Computed values

a-In0.06Sb0.13Se0.81 by r2SCAN+rVV10 (remark: a learned potential made the glass; this method failed its lab check; its conductivities tend to be low) → AF thermal conductivity at 600 K 0.141 W/mK